Calculated properties

At the HSE06 level, SrCuPF (P4/nmm) (on the lattice of SrCuAsF) shows a density of states within about 0.2 eV of the Fermi level of 0.305 states/eV per atom.

According to PBEsol, ordered Zr$_{0.5}$Ti$_{0.5}$VN$_2$ (Pmmm, no. 47) has a density of states within about 0.2 eV of the Fermi level of 0.642 states/eV per atom, a shear modulus (Hill average) of 170.9 GPa, a Young's modulus (Hill average) of 429.0 GPa, a Poisson's ratio (Hill average) of 0.255, a longitudinal speed of sound in a polycrystal of 9.003 km/s and a transverse speed of sound in a polycrystal of 5.163 km/s.